Calculations on the (Hᵢ + Si_Al) complex in corundum (Al₂O₃) (net spin 1 μB at charge +1 and 0 μB at charge 0, in a metastable form at charge 0) with HSE06 + one-dimensional multiphonon theory (remark: one charge is never the lowest (negative U); other routes probably dominate; such values missed their lab check badly, and real capture can be far faster) yield a direct multiphonon capture cross-section at 300 K (electron capture at charge +1) of 9.8e-15 cm², a direct multiphonon capture cross-section at 150 K (electron capture at charge +1) of 1.1e-14 cm², a direct multiphonon capture cross-section at 450 K (electron capture at charge +1) of 1.3e-14 cm², a direct multiphonon capture coefficient at 300 K (electron capture at charge +1) of 1.8e-07 cm³/s, an activation energy of the capture cross-section near 300 K (electron capture at charge +1) of 0.01 eV and a direct multiphonon capture cross-section at 300 K (hole capture at charge 0) of 8e-23 cm².
Calculations on interstitial Ru in 4H-SiC in P63mc (net spin 1 μB at charge +1 and 0 μB at charge 0, in a metastable form at charge +1) with HSE06 + one-dimensional multiphonon theory (remark: one charge is never the lowest (negative U); other routes probably dominate; such values missed their lab check badly, and real capture can be far faster) yield a direct multiphonon capture cross-section at 300 K (electron capture at charge +1) of 4.1e-19 cm², a direct multiphonon capture cross-section at 150 K (electron capture at charge +1) of 2.8e-19 cm², a direct multiphonon capture cross-section at 450 K (electron capture at charge +1) of 1e-18 cm², a direct multiphonon capture coefficient at 300 K (electron capture at charge +1) of 8e-12 cm³/s and an activation energy of the capture cross-section near 300 K (electron capture at charge +1) of 0.04 eV.
With r2SCAN + one-dimensional multiphonon theory with HSE06 coupling, we obtain for Ni_Ti in anatase O₂Ti in I4₁/amd (net spin 1 μB at charge +1 and 0 μB at charge 0) (remark: the same atoms are lower as another defect; the host also self-traps holes; from an extrapolated curve; such values missed their lab check badly, and real capture can be far faster) a direct multiphonon capture cross-section at 300 K (hole capture at charge 0) of 2.4e-17 cm².
Calculations on the (N_O + N_O) complex in monoclinic HfO₂ (on the O site with 4 Hf neighbours at a mean 2.20 Å and the O site with 4 Hf neighbours at a mean 2.20 Å, net spin 1 μB at charge -1 and 0 μB at charge -2, in a metastable form at charge -2) with r2SCAN + one-dimensional multiphonon theory with HSE06 coupling (remark: one charge is never the lowest (negative U); the pair isn't bound at some charges; the host also self-traps holes; from an extrapolated curve; other routes probably dominate; depends on where the coupling is taken; such values missed their lab check badly, and real capture can be far faster) yield a direct multiphonon capture cross-section at 300 K (hole capture at charge -2) of 2.6e-17 cm².
Calculations on the (V_N + Mn_Ga) complex in alpha-GaN (net spin 5 μB at charge 0 and 4 μB at charge -1) with HSE06 + one-dimensional multiphonon theory (remark: other routes probably dominate; such values missed their lab check badly, and real capture can be far faster) yield a direct multiphonon capture cross-section at 300 K (electron capture at charge 0) of 8.2e-19 cm², a direct multiphonon capture cross-section at 150 K (electron capture at charge 0) of 8.3e-20 cm², a direct multiphonon capture cross-section at 450 K (electron capture at charge 0) of 2e-18 cm², a direct multiphonon capture coefficient at 300 K (electron capture at charge 0) of 2.1e-11 cm³/s and an activation energy of the capture cross-section near 300 K (electron capture at charge 0) of 0.07 eV.
Calculations on Cr_La in hexagonal La₂O₃ (net spin 1 μB at charge +2 and 2 μB at charge +1) with HSE06 + one-dimensional multiphonon theory (remark: the carrier changes its orbital on the way; the host also self-traps holes; from an extrapolated curve; such values missed their lab check badly, and real capture can be far faster) yield a direct multiphonon capture cross-section at 300 K (hole capture at charge +1) of 3e-17 cm², a direct multiphonon capture cross-section at 150 K (hole capture at charge +1) of 1.1e-17 cm², a direct multiphonon capture cross-section at 450 K (hole capture at charge +1) of 4.2e-17 cm², a direct multiphonon capture coefficient at 300 K (hole capture at charge +1) of 2.3e-10 cm³/s and an activation energy of the capture cross-section near 300 K (hole capture at charge +1) of 0.03 eV.
With HISS + one-dimensional multiphonon theory with HSE06 coupling, we obtain for C on O's site next to a vacancy of O in β-Ga2O3 in C2/m (on the O site with 3 Ga neighbours at a mean 1.91 Å and the O site with 4 Ga neighbours at a mean 2.01 Å, net spin 1 μB at charge -1 and 0 μB at charge -2, in a metastable form at charge -2) (remark: one charge is never the lowest (negative U); such values missed their lab check badly, and real capture can be far faster) a direct multiphonon capture cross-section at 300 K (electron capture at charge -1) of 8.9e-16 cm².
With HISS + one-dimensional multiphonon theory with HSE06 coupling, we obtain for the (V_C + Be_C) complex in C in Fd-3m (net spin 2 μB at charge -2 and 1 μB at charge -3) (remark: an unsure charge correction; from an extrapolated curve; the repulsion is overstated; such values missed their lab check badly, and real capture can be far faster) a direct multiphonon capture cross-section at 300 K (electron capture at charge -2) of 4e-23 cm².
Calculations on Ir_Al in 2H-AlN (net spin 0 μB at charge +2 and 1 μB at charge +1) with HISS + one-dimensional multiphonon theory with HSE06 coupling (remark: other routes probably dominate; such values missed their lab check badly, and real capture can be far faster) yield a direct multiphonon capture cross-section at 300 K (hole capture at charge +1) of 2.7e-24 cm².